Calculated properties

- α-cristobalite SiO$_2$(101) with 4.9 Q3 silanols (single Si-OH) per nm², reaction O-AlMe(OiPr)* → O-AlMe(OH)* + MeCH=CH2 (alkene elimination; following O-H* + AlMe2(OiPr) → O-AlMe(OiPr)* + CH4; the grafted Al is bonded to one O and one OH of the surface), 1.63 nm² surface cell: RPBE//r²SCAN+rVV10 (remark: not checked against measurements) energy change of reaction, final state = separated products 0.76 eV, reaction energy to the separated products at the best site found 0.25 eV, reaction energy ΔE before by-product desorption, products adsorbed 0.71 eV, product desorption energy 0.05 eV
- bond scission of adsorbed CH$_3$C(CH$_2$)OH that gives CH$_3$C(CH)OH* and H* on ruthenium (0001): optB88-vdW//rev-vdW-DF2 (remark: not checked against measurements) reaction energy with each species adsorbed separately -0.35 eV
- Mo (110), bare, reaction [C4H9S]* + Mo(MeCp)(CO)2(NO) → [C4H9S]Mo(MeCp)(CO)(NO)* + CO (Mo(MeCp)(CO)2(NO) = dicarbonyl(methylcyclopentadienyl)(nitrosyl)molybdenum) at a full inhibitor layer of butanethiol (bound by BuSH → C4H9S* + ½ H2; 5.9 per nm²), less one molecule per cell,, 1.54 nm² supercell: optB88-vdW//r²SCAN+rVV10 (remark: not checked against measurements; other bonds change too) ΔE$_r$ for forming the adsorbed products from the non-interacting reactants -2.14 eV, ΔE$_{rxn}$ (separated reactants → separated products) 0.83 eV
- elementary step SiH$_4$* → SiH$_3$* + H* on the Si termination of tetragonal MoSi$_2$(112) at 7.3 nm⁻² O precoverage, surface cell area 1.24 nm²: r²SCAN+rVV10//rev-vdW-DF2 (remark: not checked against measurements; the surface itself rearranges; the layer rearranges into a lower form than its reference; the layer has a lower arrangement that the search missed; may include a further rebuilding of the surface) reaction energy with each species adsorbed separately -1.33 eV